Computed values

crystal & space group & system & method & remark & ΔE_sub [eV] \\
\hline
NiAs-type TiS & - & Br(S), 1 in 18 & hybrid DFT (HSE06) & - & 2.48 \\
MgHf2C (magnesium hafnium carbide) & R3m & Cl(C), 1 in 7 & MS0 & doubtful: it includes the strain energy of another functional's geometry & 1.93 \\
SnGeSe2 & P3m1 & Bi(Ge) (site 2 of 3), 1 in 9 & LAK & doubtful: it includes the strain energy of another functional's geometry & 0.48 \\
orthorhombic SrGe2 & - & La(Sr) (9-fold site), 1 in 8 & DFT (LDA) & doubtful: it includes the strain energy of another functional's geometry & -0.18 \\
USi3 (uranium silicide) & Pm-3m & Y(U), 1 in 8 & hybrid DFT (HSE06) & - & 0.58 \\
B2 PdCu & Pm-3m & Rh substituting for Cu, 1 in 16 & PET-OMat-S (machine-learned potential) & - & 1.01 \\
ZrNi5Si (zirconium nickel silicide) & P4/mmm & Pt(Ni) (12-fold site), 1 in 20 & MACE-MPA-0 (machine-learned potential) & - & -0.93 \\
TaNbW4 intermetallic & P-3m1 & Pb(Ta), 1 in 6 & r²SCAN+SOC & doubtful: it includes the strain energy of another functional's geometry & 3.03 \\
CdZn5S2Se4 & P1 & In(Zn) (site 5 of 5), 1 in 10 & PET-OMat-S (machine-learned potential) & - & 1.04 \\
shandite Ni3Pb2S2 & - & Zn(Ni), 1 in 12 & optPBE-vdW & doubtful & 0.56 \\
Cr3Si-type V3Ni & - & Mn(Ni), 1 in 8 & DFT (r2SCAN) & - & 0.19 \\
TiS3 (titanium sulfide) & P21/m & Ir(S) (site 2 of 3), 1 in 24 & HSE06+D3(BJ) & doubtful: it includes the strain energy of another functional's geometry & 2.97 \\
MgCd5ZnTe7 & R3m & Se substituting for Te (site 5 of 7), 1 in 21 & DFT (r2SCAN) & - & -0.45 \\
Cd2Zn6S5Te3 & P3m1 & In(Zn) (site 5 of 6), 1 in 18 & SevenNet-l3i5+D3(BJ) (machine-learned potential) & - & 0.50 \\
alpha-TiAu & - & In(Ti), 1 in 16 & hybrid DFT (HSE06) & - & 1.03 \\
YRu2Ga2B (yttrium ruthenium gallium boride) & P4/mmm & Pt(Ru), 1 in 8 & hybrid DFT (HSE06) & - & -0.13 \\
Co4InSe8 (cobalt indium selenide) & I-4m2 & Te(Se) (3-fold site), 1 in 16 & hybrid DFT (HSE06) & - & 0.18 \\
ScAsTe & P4/nmm & Si(As), 1 in 8 & optB86b-vdW & doubtful: it includes the strain energy of another functional's geometry & 0.58 \\
MoNi5 intermetallic & F-43m & Ti(Mo), 1 in 4 & hybrid DFT (HSE06) & doubtful: it includes the strain energy of another functional's geometry & -2.29 \\
MnHfAs2 (manganese hafnium arsenide) & P-3m1 & P(As) (next to 3 Hf and 3 Mn), 1 in 16 & PET-OMat-S (machine-learned potential) & - & -0.39 \\
Sn2GeS2Se4 & C2/m & Bi(Sn), 1 in 6 & r²SCAN+D3(BJ)-ATM & - & 1.27 \\
Hg2ZnSe3 (mercury zinc selenide) & P3m1 & Cl(Se) (next to 4 Hg), 1 in 12 & DFT-PBEsol & doubtful & -0.02 \\
SiC2N4 & Pn-3m & Rh substituting for Si, 1 in 8 & DFT-PBEsol & - & 7.94 \\
CsAuZnTe2 & C2/m & Hg substituting for Zn, 1 in 6 & hybrid DFT (HSE06) & doubtful: it includes the strain energy of another functional's geometry & 0.70 \\